Computed values

α-cristobalite SiO2(101) with 4.9 single silanols per nm², C atom (in C5H9N2, which has no bond to the surface; bonded to H, C and N; one of 2 alike) of reacted 1,3-dimethylimidazol-2-ylidene (turned into C5H9N2 (with H from the slab, with no bond to the surface)), coverage 0.61 per nm² by r2SCAN ΔSCF on r2SCAN+rVV10 geometries (remark: its lab check passed, but had no case like this; other products may be lower) -> core-level C 1s binding energy (from the vacuum level of the adsorbate-free surface, calibrated to one measured line) 292.18 eV
Co(0001) (clean surface), C atom (in C3H7ClSi; bonded to 2 H, C and Si) of reacted Si(nPr)Cl3 (split into C3H7ClSi (on Co) and 2 × Cl (on Co)), coverage 1.19 × 10¹⁴ cm⁻² by PBEsol ΔSCF on r2SCAN+rVV10 geometries (remark: its lab check passed, but had no case like this; other products may be lower) -> core-level C 1s binding energy (from the Fermi level, calibrated to one measured line) 283.95 eV